r2SCAN predicts that Al₈Fe₄Hf (I4/mmm, no. 139) has a mean atomic volume of 14.0 Å³ per atom.